Ag8 Pd1 (I4/mmm), neutral silver vacancy (V(Ag)) (next to 11 Ag and 1 Pd), 27-atom cell by TASK -> density of states within about 0.4 eV of the Fermi level 0.217 states/eV per atom
Co1 Hf3 (Cmcm), substitutional rhodium impurity at the cobalt site (Rh(Co)), 16.7% Rh by r2SCAN-L -> density of states within about 0.4 eV of the Fermi level 1.167 states/eV per atom
AlB2-type YB2, substitutional lead impurity at the yttrium site (Pb(Y)), 1 in 8 by HISS -> density of states within about 0.4 eV of the Fermi level 0.251 states/eV per atom
Fe3 Ti2 Zr1 (P4/mmm), neutral iron vacancy (V(Fe)) (next to 6 Fe, 4 Ti and 4 Zr), 54-atom cell by PBEsol (remark: doubtful) -> density of states within about 0.4 eV of the Fermi level 0.546 states/eV per atom
tetragonal YSi2, substitutional vanadium impurity at the yttrium site, 1 in 10 by HSE06 -> density of states within about 0.4 eV of the Fermi level 0.337 states/eV per atom, spin polarisation near the Fermi level 5.45 %, net spin moment of the cell 2.792 μB, largest spin moment on one atom 2.379 μB
Mo1 Pt1 Rh1 (I4mm), neutral platinum vacancy (V(Pt)), 27-atom cell by r2SCAN -> density of states within about 0.4 eV of the Fermi level 0.785 states/eV per atom
Cr1 Zn6 (I4/mmm), substitutional aluminum impurity at the zinc site (Al(Zn)) (site 1 of 2), 1 in 24 by vdW-DF-cx -> density of states within about 0.4 eV of the Fermi level 0.415 states/eV per atom, spin polarisation near the Fermi level -16.37 %, net spin moment of the cell 0.805 μB, largest spin moment on one atom 1.261 μB
Al3 Au1 Zr2 (R-3m) by r2SCAN -> density of states within about 0.4 eV of the Fermi level 0.661 states/eV per atom